GGA-PBEsol gives substitutional tungsten on the lutetium site in zircon lutetium orthovanadate (1 in every 6 substituted) (remark: doubtful: the moment doesn't fit the electron count, so bands are partly filled on this k-mesh) a net spin moment of the cell of 0.843 μB and a largest spin moment on one atom of 0.294 μB.
GGA-PBEsol gives BaAg2Sb2 in P4/nmm (remark: without LO-TO splitting) a highest zone-center phonon frequency of 168 cm⁻¹.